First-principles data

B3LYP-D4/C-PCM with 12 explicit outer waters gives [WO(H<sub>2</sub>PO<sub>4</sub>)<sub>2</sub>(OH)<sub>2</sub>(H<sub>2</sub>O)] dissolved in water (octahedral, singlet, ligand bound by 2 phosphoryl O, protonated at phosphoryl O ×4; ligand, in any protonation state: phosphate) a mean W–O_phosphoryl distance of 2.021 angstrom, an average tungsten–oxo bond length of 1.720 angstrom, an average W–OH bond length of 1.856 angstrom, an average W–O<sub>w</sub> bond distance of 2.270 angstrom, a number of H-bonds donated by the solute to the outer waters of 6 and a number of HOH···solute hydrogen bonds from the outer waters of 7.